When a 2D slab of AsP3 in Pm (4 layers) is calculated with HSE06+D3(BJ) (remark: doubtful: the cells may differ in a second way, such as a distortion that only some of them made, so their differences needn't come from the stated change), the computed band gap is 0.00 eV. We ran HSE06 on the (010) Rb2AgTaS4 surface in Fddd (16.9 Å film) and found that its computed band gap is 2.81 eV. When magnesium selenite in Pnma is calculated with SCAN, the computed band gap is 4.52 eV. When the (101) Ni4Zn surface in I4/m (8.9 Å film) is calculated with HSE06, the computed band gap is 0.00 eV.